Calculated properties

Crystal & Symmetry & Case & Theory & Remark & Result \\
\hline
(101̄1) rhombohedral aluminum surface & R3̄m & 17.5 Å film & WC & - & mean density of states in a window of roughly ±0.2 eV centred on E_F 0.269 states/eV per atom \\
SnGe & F-43m & (110) surface, 11.0 Å film, hydrogen-capped & PW91 & - & ionization potential (IP) 4.5 eV \\
orthorhombic YSc₂AlN₄ & Pmmm & O on the N site (next to 2 Al and 4 Sc), 1 in 16 & DFT (LDA) & - & lattice parameter a 3.103 Å; b lattice parameter 4.567 Å; lattice parameter c 6.235 Å; average distance from the dopant site to its 6 nearest neighbors 2.263 Å; atomic volume change ΔΩ/Ω_0 -0.373 % \\
(112̄0) rhombohedral GaAlN₂ surface & R3m & 7.9 Å film & DFT (LDA) & doubtful: it includes the strain energy of another functional's geometry & surface formation energy 2.4 J/m^2 \\
tetragonal Fe₂PCl & P4mm & - & r2SCAN+rVV10 & doubtful & cell volume per atom 16 Å³/atom \\
hexagonal SrLa & P6̄m2 & - & DFT-PBEsol & without LO-TO splitting & top zone-centre optical mode 108 cm^-1 \\
rhombohedral zinc silicon nitride & R3̄m & Ga on the Zn site, 1 in 7 & DFT-PBEsol & - & lattice parameter a 2.836 Å; lattice parameter c 14.94 Å; average distance from the dopant site to its 6 nearest neighbors 2.197 Å; atomic volume change ΔΩ/Ω_0 1.336 % \\
(101̄0) hexagonal RhCo surface & P6₃/mmc & 4.5 Å film & DFT-PBEsol & - & work function Φ 5.1 eV \\